Simulation summary

## AgP2 (P21/c, monoclinic), neutral hydrogen interstitial, calculated in a cell of 24 atoms
DFT-PBEsol results
greatest distance moved by any host atom: 0.258 angstrom

## Ge2Si (P3m1, trigonal), neutral germanium vacancy (next to 1 Ge and 3 Si), calculated in a cell of 24 atoms
DFT-r2SCAN results
remark: doubtful
greatest distance moved by any host atom: 2.265 angstrom

## ordered GaP0.5Sb0.5 (R3m, rhombohedral), neutral antimony self-interstitial, calculated in a cell of 28 atoms
DFT-PBE results
greatest distance moved by any host atom: 1.850 angstrom

## AlN4Y3 (P-43m, cubic), neutral nitrogen vacancy, calculated in a cell of 32 atoms
DFT-r2SCAN results
greatest distance moved by any host atom: 0.242 angstrom

## O3W (P-421m, tetragonal), neutral oxygen self-interstitial, calculated in a cell of 32 atoms
DFT (LDA) results
greatest distance moved by any host atom: 0.042 angstrom

## GaLuO3 (C2/m, monoclinic), neutral gallium self-interstitial, calculated in a cell of 30 atoms
DFT-PBEsol results
greatest distance moved by any host atom: 1.306 angstrom

## Zr2As3Se (P4mm), neutral H interstitial, 24-atom cell
DFT-PBEsol results
greatest distance moved by any host atom: 0.084 angstrom

## N2SiZn (R3m, rhombohedral), neutral silicon vacancy, calculated in a cell of 28 atoms
PBE+D3(BJ) results
greatest distance moved by any host atom: 0.494 angstrom

## HfO4Si (Pmn21, orthorhombic), neutral oxygen self-interstitial, calculated in a cell of 48 atoms
DFT-PBEsol results
greatest distance moved by any host atom: 0.794 angstrom

## PtPdTe4 (P21/c), neutral Ar interstitial, 24-atom cell
DFT-r2SCAN results
greatest distance moved by any host atom: 2.649 angstrom

## Au (Fm-3m, cubic), neutral carbon interstitial, calculated in a cell of 27 atoms
DFT-PBEsol results
greatest distance moved by any host atom: 0.097 angstrom

## Ni (Fm-3m, cubic), neutral carbon interstitial, calculated in a cell of 27 atoms
DFT (LDA) results
greatest distance moved by any host atom: 0.086 angstrom

## ordered W0.5Mo0.5S0.25Se1.75 (P3m1, trigonal), neutral sulfur self-interstitial, calculated in a cell of 36 atoms
PBE+D3(BJ) results
greatest distance moved by any host atom: 1.464 angstrom

## ordered Sn0.25Ge0.75 (P3m1, trigonal), neutral hydrogen interstitial, calculated in a cell of 32 atoms
DFT-PBE results
greatest distance moved by any host atom: 0.469 angstrom

## pyrite-type As2Pd, neutral palladium self-interstitial, calculated in a cell of 24 atoms
DFT-PBE results
greatest distance moved by any host atom: 1.006 angstrom

## MoWS4 (P-6m2), neutral O interstitial, 24-atom cell
r2SCAN+D3(BJ) results
greatest distance moved by any host atom: 0.750 angstrom

## rhombohedral FGdO, neutral gadolinium self-interstitial, calculated in a cell of 24 atoms
DFT-PBEsol results
greatest distance moved by any host atom: 0.160 angstrom

## β-BaFe2S4, neutral barium self-interstitial, calculated in a cell of 28 atoms
DFT-PBE results
greatest distance moved by any host atom: 1.180 angstrom

## ordered Ge0.8Si0.2 (C2/m, monoclinic), neutral silicon self-interstitial, calculated in a cell of 30 atoms
DFT-PBE results
greatest distance moved by any host atom: 0.313 angstrom

## CaC2-type C2La, neutral carbon self-interstitial, calculated in a cell of 24 atoms
DFT-r2SCAN results
greatest distance moved by any host atom: 0.540 angstrom

## NbO4Y (P2/c, monoclinic), neutral hydrogen interstitial, calculated in a cell of 24 atoms
DFT-PBEsol results
greatest distance moved by any host atom: 0.219 angstrom

## zinc-blende OZn, neutral oxygen self-interstitial, calculated in a cell of 32 atoms
DFT-PBEsol results
greatest distance moved by any host atom: 0.706 angstrom

## AlAs3Ga2 (Cm, monoclinic), neutral oxygen interstitial, -1.6% biaxial strain in the (10-10) plane (cubic {211}), 24-atom supercell
DFT-PBE results
greatest distance moved by any host atom: 0.430 angstrom

## ordered MgSn0.5Si0.5N2 (Pc, monoclinic), neutral magnesium self-interstitial, calculated in a cell of 32 atoms
DFT-r2SCAN results
greatest distance moved by any host atom: 1.780 angstrom

## ordered Hf0.5Zr0.5SnS4 (P3m1, trigonal), neutral hydrogen interstitial, calculated in a cell of 36 atoms
PBE+D3(BJ) results
greatest distance moved by any host atom: 0.201 angstrom

## NiRu (R-3m, rhombohedral), neutral boron interstitial, calculated in a cell of 32 atoms
DFT-PBEsol results
greatest distance moved by any host atom: 0.278 angstrom

## O5SbTa (Amm2, orthorhombic), neutral lithium interstitial, calculated in a cell of 28 atoms
DFT-PBEsol results
greatest distance moved by any host atom: 0.206 angstrom

## Zn3AlGaO6 (R3m), neutral Zn interstitial, 33-atom cell
DFT-PBE results
greatest distance moved by any host atom: 1.284 angstrom

## beta-Ge3N4, neutral hydrogen interstitial, calculated in a cell of 28 atoms
DFT-PBE results
greatest distance moved by any host atom: 0.192 angstrom

## AlNaSi (P4/nmm, tetragonal), neutral hydrogen interstitial, calculated in a cell of 24 atoms
DFT-r2SCAN results
greatest distance moved by any host atom: 0.275 angstrom

## ordered Hf0.5Ti0.5N (P-6m2, hexagonal), neutral nitrogen self-interstitial, calculated in a cell of 36 atoms
DFT-PBEsol results
greatest distance moved by any host atom: 0.646 angstrom

## Al5Cu2Ni2Pt (P3m1, trigonal), neutral nickel self-interstitial, calculated in a cell of 30 atoms
DFT (LDA) results
greatest distance moved by any host atom: 0.560 angstrom